{"compound": "Si: silicon with 1 C, 1 P and 1 H added, and 1 Si removed, in charge state +2, structure 4db4a7", "method": "PBEsol", "E − E_initial [eV]": 1.33}